Calculated properties

Compound; System; Functional; Remark; Result
a-In-Zn-O (cation ratio In:Zn = 1:2); Zn atom (bonded to 4 O at 1.95 to 2.00 Å) (the lower in coupling of 2 such), defect-free quenched configuration #1; HSE06 on r²SCAN geometries; "such values missed their lab check; a learned potential made the glass"; ⁶⁷Zn NQCC (C_Q) -13.9 MHz
amorphous multicomponent oxide with In, Ga and Zn cations in a mole ratio of 1:1:2; "Zn atom (bonded to 4 O; 3.12 Å from the defect) at an O vacancy (charge 0; the missing O was bonded to 2 In and 1 Ga; nearest metals In at 2.0 Å, In at 2.4 Å, Ga at 2.6 Å, Zn at 3.1 Å and In at 3.8 Å)"; HSE06 on r²SCAN geometries; "such values missed their lab check; a learned potential made the glass"; ⁶⁷Zn NQCC (C_Q) -22.9 MHz
low-density a-InGaZnO4 model with ρ = 5.53 g·cm⁻³; Zn atom (bonded to 4 O at 1.99 to 2.11 Å), defect-free quenched configuration #3; LAK on r²SCAN geometries; "such values missed their lab check; a learned potential made the glass"; ⁶⁷Zn NQCC (C_Q) -11.9 MHz
a-In-Zn-O (cation ratio In:Zn = 1:3); "Zn atom (bonded to 4 O; 3.99 Å from the defect) at an O vacancy holding two H (charge 0; as two H on metals; the missing O was bonded to 3 In and 1 Zn; nearest metals In at 2.1 Å, Zn at 2.1 Å, In at 2.2 Å, In at 2.6 Å and Zn at 2.9 Å)"; r2SCAN; "such values missed their lab check; a learned potential made the glass"; "⁶⁷Zn NQCC (C_Q) -11.2 MHz; η (EFG) 0.53"
amorphous multicomponent oxide with In, Ga and Zn cations in a mole ratio of 5:1:3; Zn atom (bonded to 4 O at 1.91 to 2.08 Å), defect-free quenched configuration #1; HSE06 on r²SCAN geometries; "such values missed their lab check; a learned potential made the glass"; ⁶⁷Zn NQCC (C_Q) 11.6 MHz
a-Ga-Zn-O (cation ratio Ga:Zn = 1:5); Zn atom (bonded to 5 O at 1.92 to 2.30 Å), defect-free quenched configuration #1; LAK on r²SCAN geometries; "such values missed their lab check; a learned potential made the glass"; ⁶⁷Zn NQCC (C_Q) -18.6 MHz
amorphous multicomponent oxide with In, Ga and Zn cations in a mole ratio of 1:3:2; Zn atom (bonded to 5 O at 2.01 to 2.19 Å), defect-free quenched configuration #5; HSE06 on r²SCAN geometries; "such values missed their lab check; a learned potential made the glass"; ⁶⁷Zn NQCC (C_Q) -18.7 MHz
a-Ga-Zn-O (cation ratio Ga:Zn = 1:1); "Zn atom (bonded to 4 O; 3.55 Å from the defect) at an O vacancy holding one H (charge +1; as H on metal; the missing O was bonded to 2 Ga and 2 Zn; nearest metals Ga at 1.8 Å, Zn at 2.0 Å, Ga at 2.5 Å, Zn at 2.7 Å and Zn at 2.9 Å)"; HSE06 on r²SCAN geometries; "such values missed their lab check; a learned potential made the glass"; ⁶⁷Zn NQCC (C_Q) -19.2 MHz
amorphous multicomponent oxide with In, Ga and Zn cations in a mole ratio of 1:1:4; "Zn atom (bonded to 4 O; 3.63 Å from the defect) at interstitial H (charge -1; as a hydroxyl; nearest metals Zn at 2.5 Å, Zn at 2.5 Å, Zn at 2.5 Å, Zn at 2.6 Å and Zn at 3.1 Å)"; r2SCAN; "such values missed their lab check; a learned potential made the glass; metals trap two of the electrons, and in HSE06 such forms are almost never as stable as charge +1"; "⁶⁷Zn NQCC (C_Q) -16.1 MHz; η (EFG) 0.87"
amorphous In-Ga-Zn oxide (In:Ga:Zn = 2:1:1); Zn atom (bonded to 4 O at 1.93 to 2.07 Å), defect-free, quenched sample 6; r²SCAN with semicore states; "such values missed their lab check; a learned potential made the glass"; ⁶⁷Zn NQCC (C_Q) -16.1 MHz
amorphous multicomponent oxide with In, Ga and Zn cations in a mole ratio of 2:1:3; "Zn atom (neighbours O at 1.87, 1.89 and 1.90 Å; nearest metal Zn at 3.00 Å; 2.59 Å from the defect) at an O vacancy (charge +2; the missing O was bonded to 2 In, 1 Ga and 1 Zn; nearest metals In at 2.4 Å, In at 2.5 Å, Zn at 2.6 Å, Ga at 2.8 Å and Zn at 2.9 Å)"; HSE06 on r²SCAN geometries; "such values missed their lab check; a learned potential made the glass"; "⁶⁷Zn NQCC (C_Q) 56.2 MHz; η (EFG) 0.27"
amorphous Ga-Zn oxide (Ga:Zn = 1:2); "Zn atom (bonded to 5 O; 3.07 Å from the defect) at interstitial H (charge -1; as a hydroxyl; nearest metals Zn at 2.4 Å, Ga at 2.5 Å, Zn at 2.5 Å, Zn at 2.5 Å and Ga at 3.0 Å)"; LAK on r²SCAN geometries; "such values missed their lab check; a learned potential made the glass; metals trap two of the electrons, and in HSE06 such forms are almost never as stable as charge +1"; ⁶⁷Zn NQCC (C_Q) 10.6 MHz
amorphous multicomponent oxide with In, Ga and Zn cations in a mole ratio of 2:2:1; "Zn atom (bonded to 4 O; 2.50 Å from the defect) at interstitial H (charge -1; as a hydroxyl; nearest metals Ga at 2.3 Å, In at 2.4 Å, In at 2.4 Å, Zn at 2.5 Å and Ga at 2.5 Å)"; HSE06 on r²SCAN geometries; "such values missed their lab check; a learned potential made the glass; it may ionize in a larger cell; metals trap two of the electrons, and in HSE06 such forms are almost never as stable as charge +1"; ⁶⁷Zn NQCC (C_Q) 31.2 MHz
amorphous multicomponent oxide with In, Ga and Zn cations in a mole ratio of 3:1:2; Zn atom (bonded to 4 O at 1.91 to 2.05 Å), defect-free quenched configuration #7; LAK on r²SCAN geometries; "such values missed their lab check; a learned potential made the glass"; ⁶⁷Zn NQCC (C_Q) 33.2 MHz
amorphous multicomponent oxide with In, Ga and Zn cations in a mole ratio of 1:3:6; "Zn atom (bonded to 4 O; 3.62 Å from the defect) at interstitial H (charge +1; as a hydroxyl; nearest metals Ga at 2.4 Å, Zn at 2.4 Å, Ga at 2.6 Å, In at 2.9 Å and Ga at 3.1 Å)"; r2SCAN; "such values missed their lab check; a learned potential made the glass"; "⁶⁷Zn NQCC (C_Q) 29.2 MHz; η (EFG) 0.66"
a-In-Zn-O (cation ratio In:Zn = 2:1); Zn atom (bonded to 4 O at 1.92 to 2.05 Å), defect-free quenched configuration #1; HSE06 on r²SCAN geometries; "such values missed their lab check; a learned potential made the glass"; ⁶⁷Zn NQCC (C_Q) -20.1 MHz
amorphous multicomponent oxide with In, Ga and Zn cations in a mole ratio of 2:1:2; "Zn atom (bonded to 5 O; 3.81 Å from the defect) at an O vacancy (charge +2; the missing O was bonded to 2 In and 2 Zn; nearest metals In at 2.4 Å, Zn at 2.7 Å, In at 2.8 Å, Zn at 3.2 Å and In at 3.6 Å)"; LAK on r²SCAN geometries; "such values missed their lab check; a learned potential made the glass; includes a lasting rearrangement of the glass"; ⁶⁷Zn NQCC (C_Q) -18.0 MHz
a-In-Zn-O (cation ratio In:Zn = 5:1); "Zn atom (bonded to 5 O; 3.50 Å from the defect) at an O vacancy holding one H (charge +1; as H on metal; the missing O was bonded to 3 In; nearest metals In at 2.1 Å, In at 2.3 Å, In at 2.5 Å, In at 3.1 Å and In at 3.2 Å)"; LAK on r²SCAN geometries; "such values missed their lab check; a learned potential made the glass"; ⁶⁷Zn NQCC (C_Q) 32.8 MHz